First-principles data

At the PET-OMat-S (machine-learned potential) level, RuPt4NiSi4 (space group Amm2) shows a mean atomic volume of 14.5 Å³/atom.

At the r2SCAN+D3(BJ) level, monoclinic C10H24P2O4 (space group No. 12) (P = 2 GPa) (remark: doubtful) shows a hole effective mass (harmonic mean over directions) of 2.379 m_e.

At the PBEsol+DMFT level, orthorhombic Ni5V (space group No. 65) shows a theoretical E_gap of 0.00 eV.

According to MACE-MPA-0 (machine-learned potential), monoclinic Pb6S3Se4Sn (space group No. 8) has a mean atomic volume of 28.7 Å³/atom.

According to OFR2, orthorhombic C4OZr5 (space group No. 71) has a mean atomic volume of 12.8 Å³/atom.

At the PBEsol level, monoclinic FeMn2Ni8Pt (space group No. 8) (remark: without LO-TO splitting) shows an ω_max(Γ) of 307 cm-1.

According to PBEsol, cubic AlMg2NbO6 (space group No. 225) has a min. optical phonon freq. at Γ (imag. as negative) of -309.9 cm-1, an average ε_∞ of 4.725, a direction-averaged n(0) of 2.174 and a double refraction (n_e − n_o) of 0.000.

At the WC level, tetragonal Nb8Pb (space group No. 139) shows a near-Fermi-level density of states (DOS, window half-width ≈ 0.2 eV) of 1.151 states/eV per atom.